Within v2-sregTM, rhombohedral RuTiO3 in #166 is found to have a density of states within about 0.2 eV of the Fermi level of 0.533 states/eV per atom and a largest spin moment on one atom of 0.000 μB.

orthorhombic C2H6IBi in #61 was studied in DFT (LDA), where its theoretical band gap equals 2.6 eV.

triclinic Si6H16O4P2 in #2 was studied in rVV10, where its shear modulus (Hill average) equals 3.43 GPa, its Young's modulus (Hill average) equals 9.43 GPa and its Poisson's ratio (Hill average) equals 0.376.

Within hybrid DFT (HSE06), Sb2AlPAs2 in P3m1 (at 3 GPa) is found to have a theoretical band gap of 0.0 eV.

Within DFT (r2SCAN), monoclinic ordered Ba0.75Sr0.25CuO2 in #8 (+1% (010) biaxial strain) is found to have a lattice constant a of 7.837 Å, a lattice constant b of 7.992 Å, a lattice constant c of 8.505 Å, a density of 5.654 g/cm³, a mean distance to the nearest neighbour of 2.078 Å and a shortest distance from Cu to its first shell of neighbours of 1.876 Å.

scrutinyite-type SnO2 (+1.2% uniaxial deformation along [001]) was studied in DFT (r2SCAN), where its onset of strong absorption (10 per μm) equals 4.050 eV, its reflectance at 589 nm equals 13.11 %, its refractive index at 589 nm equals 2.135, its extinction coefficient at 589 nm equals 0.027, its refractive index at 193 nm equals 2.261 and its extinction coefficient at 193 nm equals 0.628. Measurements on unstrained SnO2 (rutile, P42/mnm) find a refractive index of 2 (approximate).

Within SCAN+rVV10, hexagonal Au5Pu in #191 is found to have a volume of 20 Å³/atom.

Within HISS, triclinic C8H6N2O2S4 in #2 (at a pressure of 0.5 GPa) is found to have a mean electron effective mass of 1.01 m_e.